r2SCAN+SOC run on Au2GaSn2 (Cmc21), +2.4% uniaxial strain along [010] finished: N(E) within ~0.2 eV of EF = 0.243 states/eV per atom, strain energy Es = 3.055 meV atom⁻¹, axial stress under uniaxial loading (tensile positive) = 1.682 GPa
DFT-r2SCAN run on NiAs-type aluminium arsenide (P63/mmc), -2% uniaxial strain parallel to [0001] finished: N(E) within ~0.2 eV of EF = 0.115 states/eV per atom, strain energy Es = 3.546 meV atom⁻¹, axial stress under uniaxial loading (tensile positive) = -3.420 GPa
r2SCAN+rVV10+SOC run on TiIrCu4 (F-43m), biaxially strained by -1.2% in the (001) plane finished: N(E) within ~0.2 eV of EF = 0.759 states/eV per atom, strain energy Es = 4.053 meV atom⁻¹, direction-averaged in-plane stress σip (positive for tension) = -4.480 GPa
PBEsol+SOC run on wurtzite manganous sulfide (remark: not the ground state) finished: N(E) within ~0.2 eV of EF = 0.474 states/eV per atom, largest on-site spin moment = 4.282 μ_B, magnitude of the largest atomic orbital magnetic moment = 0.004 μ_B; vs observed: ordered moment 5 μB (wurtzite, for Mn)